1. tetragonal SrTiO3(001) with a TiO2 top layer, initially bare, after 5.0 HCl per nm² are adsorbed, removal of one surface atom as TiCl4(g), periodic surface cell, 1.21 nm² in area: r2SCAN+rVV10 (remark: not checked against measurements; a rebuilt layer, which a real surface needn't reach; an upper bound) lowest removal energy found among the sites, with any ligands supplied by the surface 5.79 eV